DFT results

| Compound | Functional | Result |
|---|---|---|
| interface of InxGa1−xAs (x = 0.125) with In0.0625Al0.3125Ga0.625As0.8125Sb0.1875, coherently strained to (001)-oriented In0.125Al0.875As | HSE06 + spin-orbit coupling | electron barrier from the first layer into the second 0.394 eV; hole barrier from the first layer into the second -0.0729 eV; theoretical first layer's gap 1.02 eV; theoretical second layer's gap 1.34 eV |
| Al0.4375Ga0.5625N/Al0.375Ga0.625N on GaN(0001) | HSE06 + spin-orbit coupling | electron barrier from the first layer into the second -0.0869 eV; theoretical first layer's gap 4.00 eV; theoretical second layer's gap 3.88 eV |